Calculated properties

At the rev-vdW-DF2 level, cyclo[CH2CH2CH2CH2CH2CH2CHCH]* on Al-terminated θ-CuAl2(001) shows a minimum adsorbate–surface C–Al distance of 2.02 Å and a longest C-C bond length in the adsorbate of 1.55 Å.

According to rev-vdW-DF2, CCCHCC adsorbed on the Al/Rh-terminated RhAl(110) surface has a minimum adsorbate–surface C–Al distance of 1.92 Å, a minimum adsorbate–surface C–Rh distance of 2.13 Å, a longest C-C bond length in the adsorbate of 1.42 Å and an intramolecular C–H bond length of the adsorbed species of 1.09 Å.

At the rev-vdW-DF2 level, CH3C(C)CH3 adsorbed on Al-terminated Al3Ti(110) shows a minimum adsorbate–surface C–Al distance of 1.97 Å, a minimum adsorbate–surface C–Ti distance of 2.32 Å and a longest C-C bond length in the adsorbate of 1.51 Å.

According to rev-vdW-DF2, ring-C6 adsorbed on Al/Ni-terminated NiAl(110) (ring-C6: a ring of bare carbon atoms) has a minimum adsorbate–surface C–Al distance of 1.95 Å, a minimum adsorbate–surface C–Ni distance of 2.01 Å and a longest C-C bond length in the adsorbate of 1.45 Å.

According to r2SCAN+rVV10, AlEt3 adsorbed on amorphous Al2O3 with 7.2 F per nm² (non-dissociative adsorption, θ = 0.90 nm⁻²) (remark: partly dissociated, with a bond stretched by over 18%; one small patch, and a learned potential made the glass; the surface is metastable, as it has a lower form; a bond of the surface opens) has a shortest C-Al bond length between adsorbate and surface of 2.00 Å, a shortest Al-F bond length between adsorbate and surface of 1.82 Å and a largest adsorption-induced change in Al-C bond length of 0.459 Å.

At the rev-vdW-DF2 level, CHCCHC adsorbed on the Al/Ir-terminated IrAl(110) surface shows a minimum adsorbate–surface C–Al distance of 1.97 Å, a minimum adsorbate–surface C–Ir distance of 2.07 Å, a longest C-C bond length in the adsorbate of 1.45 Å and an intramolecular C–H bond length of the adsorbed species of 1.10 Å.

At the rev-vdW-DF2 level, C2H4 adsorbed on Al-terminated γ-TiAl(110) shows a minimum adsorbate–surface C–Al distance of 2.10 Å, a minimum adsorbate–surface C–Ti distance of 2.37 Å, a minimum adsorbate–surface H–Ti distance of 2.09 Å, a longest C–H bond in the adsorbed species of 1.14 Å and a carbon–carbon bond length in the adsorbate of 1.50 Å.

According to rev-vdW-DF2, CCHCHCC surface species on a RuAl(100) slab with aluminum termination has a minimum adsorbate–surface C–Al distance of 1.94 Å, a minimum adsorbate–surface C–Ru distance of 2.36 Å, a longest C-C bond length in the adsorbate of 1.48 Å and an intramolecular C–H bond length of the adsorbed species of 1.10 Å.